Computed values

The (110) face of AuO in P2₁/c, #14 (7.8 Å slab) was studied in HSE06, where its electron affinity (EA) equals 6.38 eV. The (111) surface of Ra2Sn in Fm-3m (14.7 Å film) was studied in r²SCAN+SOC, where its electron affinity (EA) equals 1.89 eV.